Computed values

[r²SCAN with the RPA's correction] tetragonal AlMn6Si (space group P4/mmm), neutral v(Mn): energy of a vacancy of Mn with the RPA's correction = 1.84 eV